{"formula": "GeSi11", "sg": "P3m1", "case": "neutral silicon vacancy (VSi) (site 3 of 11), 48-atom cell, Si-rich", "xc": "DFT-PBE", "remark": "doubtful: it includes the strain energy of another functional's geometry", "formation energy E_f [eV]": 3.2}
{"formula": "InGaS3 (11-20) surface", "sg": "R3c", "case": "6.4 Å film", "xc": "PBEsol+D3(BJ)", "E_vac − E_CBM [eV]": 4.8}
{"formula": "In3P2As (11-20) surface", "sg": "P3m1", "case": "8.4 Å film", "xc": "HSE06@PBE", "calculated band gap Eg [eV]": 1.7}
{"formula": "GaAl5N6", "sg": "R3", "case": "neutral Al vacancy (site 3 of 3), 48-atom cell, from the pure elements", "xc": "DFT-PBE", "formation energy E_f [eV]": 9.1}
{"formula": "LaNi2Ge2", "sg": "I4/mmm", "case": "neutral La vacancy, 25-atom cell, from the pure elements", "xc": "SevenNet-l3i5 (machine-learned potential)", "formation energy E_f [eV]": 3.8}
{"formula": "CdZnW2O8", "sg": "P2", "case": "neutral oxygen vacancy (VO) (site 4 of 4), 24-atom cell", "xc": "DFT-PBEsol", "mean radial shift ⟨Δr⟩ of the defect's first neighbours (negative if inward) [Å]": 0.186, "largest displacement magnitude among host-lattice atoms [Å]": 0.913}
{"formula": "δ3-MoN", "case": "indium on the molybdenum site (InMo) (site 2 of 2), 1 in 16", "xc": "DFT-PBEsol", "density of states within about 0.4 eV of the Fermi energy [states/eV per atom]": 0.449}
{"formula": "Mg3ZnGe2O8", "sg": "P-3m1", "xc": "MACE-MPA-0+D3(BJ) (machine-learned potential)", "average volume per atom [Å³/atom]": 11}
{"formula": "Pb4SnSe5", "sg": "R-3m", "xc": "DFT-PBE", "calculated maximum gap around the Fermi energy [eV]": 0.233, "calculated energy gap between occupied and unoccupied states [eV]": 0.233}
{"formula": "Ni2GaBi", "sg": "Pmn21", "case": "(100) surface, 8.1 Å film", "xc": "vdW-DF-C09", "density of states within about 0.2 eV of the Fermi energy [states/eV per atom]": 0.688}
{"formula": "Co4SiGe", "sg": "Pmc2_1", "xc": "DFT-PBEsol", "average volume per atom [Å³/atom]": 11}
{"formula": "zinc-blende MgSe (110) surface", "sg": "F-43m", "case": "4.2 Å film", "xc": "vdW-DF", "E_vac − E_CBM [eV]": 3.1}